1/6[-1-12](111) slip in TaC (Fm-3m) was studied in LDA on r2SCAN geometries (remark: not checked against measurements), where its unstable SFE with out-of-plane relaxation only equals 1792 mJ/m² and its generalized stacking fault energy (GSFE) at the end of the slip path, relaxed only normal to the fault plane equals 674 mJ/m².
Within HSE06 on r2SCAN geometries, 1/3[-12-10](10-10) slip in AlN (P6_3mc) (d = 1.79 Å between the planes either side of the cut, ne = 2×10²⁰ cm^-3) (remark: not checked against measurements) is found to have an unstable SFE with out-of-plane relaxation only of 2729 mJ/m².
Within LDA on r2SCAN geometries, slip by 1/3[-1-123] on (11-22) in Ru (P63/mmc) (remark: not checked against measurements) is found to have an unstable SFE with out-of-plane relaxation only of 2713 mJ/m².
1/3[-1-123](11-22) slip in InP (P6_3mc) (interplanar spacing 1.33 Å at the slip plane) was studied in PBEsol on r2SCAN geometries (remark: not checked against measurements), where its γ_usf, relaxed parallel as well as perpendicular to the slip plane equals 1455 mJ/m².
Slip on (101) with slip vector [010] in TiGe2 (Fddd) (1.03 Å gap between the atomic planes sheared past each other, unit cell with b < a < c) was studied in LDA on r2SCAN geometries (remark: not checked against measurements), where its unstable SFE with out-of-plane relaxation only equals 2380 mJ/m².
Slip by 1/2[1-10] on (110) in GaN (F-43m) was studied in PBEsol on r2SCAN geometries (remark: not checked against measurements), where its unstable SFE with out-of-plane relaxation only equals 2946 mJ/m².
Slip on (001) with slip vector [100] in RhSi (P2_13) (interplanar spacing 1.43 Å at the slip plane) was studied in PBEsol on r2SCAN geometries (remark: not checked against measurements), where its γ_usf, relaxed parallel as well as perpendicular to the slip plane equals 1545 mJ/m².
1/6[11-2](111) slip in GaAs (F-43m) (glide set, p-type, free carriers 10×10²⁰ /cm³) was studied in LDA on r2SCAN geometries (remark: not checked against measurements), where its unstable SFE with out-of-plane relaxation only equals 1104 mJ/m² and its generalized stacking fault energy (GSFE) at the end of the slip path, relaxed only normal to the fault plane equals 48.9 mJ/m².
1/6[11-2](111) slip in C (Fd-3m) (glide set, εzz = −3% with z normal to the slip plane, energies as enthalpies at the resulting constant σzz) was studied in LDA on r2SCAN geometries (remark: not checked against measurements), where its unstable SFE with out-of-plane relaxation only equals 6188 mJ/m² and its generalized stacking fault energy (GSFE) at the end of the slip path, relaxed only normal to the fault plane equals 521 mJ/m².
1/2[11-1](112) slip in Mo (Im-3m) was studied in LDA on r2SCAN geometries (remark: not checked against measurements), where its unstable SFE with out-of-plane relaxation only equals 1526 mJ/m².
1/3[1-100](0001) slip in GaP (P6_3mc) (glide-type plane, not shuffle) was studied in PBEsol on r2SCAN geometries (remark: not checked against measurements), where its unstable SFE with out-of-plane relaxation only equals 1399 mJ/m² and its generalized stacking fault energy (GSFE) at the end of the slip path, relaxed only normal to the fault plane equals -24.0 mJ/m².
1/2[1-10](111) slip in TiC (Fm-3m) was studied in RPBE on r2SCAN geometries (remark: not checked against measurements), where its unstable SFE with out-of-plane relaxation only equals 3470 mJ/m².
1/3[-1100](0001) slip in SiC (P6_3mc) (4H polytype, glide set, 3% tensile strain normal to the slip plane, work against the constant normal stress included) was studied in r2SCAN meta-GGA (remark: not checked against measurements), where its unstable SFE with out-of-plane relaxation only equals 2943 mJ/m², its u_max/u_slip on the γ-line, with relaxation only perpendicular to the slip plane equals 0.5, its peak restoring shear stress from the GSFE curve, normal-only relaxation equals 52.66 GPa and its generalized stacking fault energy (GSFE) at the end of the slip path, relaxed only normal to the fault plane equals 14.2 mJ/m².
Slip on (001) with slip vector [100] in MoSi2 (I4/mmm) (interplanar spacing 1.33 Å at the slip plane) was studied in LDA on r2SCAN geometries (remark: not checked against measurements), where its unstable SFE with out-of-plane relaxation only equals 3186 mJ/m².
Within RPBE on r2SCAN geometries, 1/2[1-10](110) slip in Ag (Fm-3m) (remark: not checked against measurements) is found to have an unstable SFE with out-of-plane relaxation only of 343 mJ/m².
Slip by 1/2[1-10] on (111) in Pt (Fm-3m) was studied in LDA on r2SCAN geometries (remark: not checked against measurements), where its γ_usf, relaxed parallel as well as perpendicular to the slip plane equals 340 mJ/m².
1/6[11-2](111) slip in AlTi (P4/mmm) (ε∥ = +2% (biaxial, in-plane, tension positive)) was studied in PBEsol on r2SCAN geometries (remark: not checked against measurements), where its unstable SFE with out-of-plane relaxation only equals 358 mJ/m² and its generalized stacking fault energy (GSFE) at the end of the slip path, relaxed only normal to the fault plane equals 167 mJ/m².
Within r2SCAN meta-GGA, 1/2[1-10](111) slip in ScAl3 (Pm-3m) (interplanar spacing at the slip plane 2.38 Å, 2% biaxial compressive strain in the slip plane) (remark: not checked against measurements) is found to have an unstable SFE with out-of-plane relaxation only of 1054 mJ/m², a u_max/u_slip on the γ-line, with relaxation only perpendicular to the slip plane of 0.6, a peak restoring shear stress from the GSFE curve, normal-only relaxation of 10.37 GPa and a generalized stacking fault energy (GSFE) at the end of the slip path, relaxed only normal to the fault plane of 606 mJ/m².
1/2[1-10](111) slip in CdSe (F-43m) (glide-type plane, not shuffle) was studied in PBEsol on r2SCAN geometries (remark: not checked against measurements), where its unstable SFE with out-of-plane relaxation only equals 1920 mJ/m².
Within HSE06 on r2SCAN geometries, 1/2[1-10](111) slip in CdTe (F-43m) (shuffle set, p = 10×10²⁰ cm⁻³) (remark: not checked against measurements) is found to have a γ_usf, relaxed parallel as well as perpendicular to the slip plane of 426 mJ/m².
Slip on (010) with slip vector [10-1] in HfSi2 (Cmcm) (slip cut through an interlayer gap of 1.55 Å, lattice constants b > a > c) was studied in LDA on r2SCAN geometries (remark: not checked against measurements), where its unstable SFE with out-of-plane relaxation only equals 1605 mJ/m².
1/3[-12-10](10-10) slip in CdS (P6_3mc) (2.35 Å between the planes across the cut, both in-plane directions elongated by 2%) was studied in r2SCAN meta-GGA (remark: not checked against measurements), where its unstable SFE with out-of-plane relaxation only equals 644 mJ/m², its u_max/u_slip on the γ-line, with relaxation only perpendicular to the slip plane equals 0.5 and its peak restoring shear stress from the GSFE curve, normal-only relaxation equals 5.17 GPa.
Slip on (100) with slip vector [001] in W (Im-3m) was studied in PBEsol on r2SCAN geometries (remark: not checked against measurements), where its unstable SFE with out-of-plane relaxation only equals 3848 mJ/m².
Within HSE06 on r2SCAN geometries, slip on (010) with slip vector [001] in TiO2 (P4_2/mnm) (interplanar spacing 0.90 Å at the slip plane) (remark: not checked against measurements; the crystal is soft or unstable, so it depends on the cell's height) is found to have a γ_usf, relaxed parallel as well as perpendicular to the slip plane of 1675 mJ/m².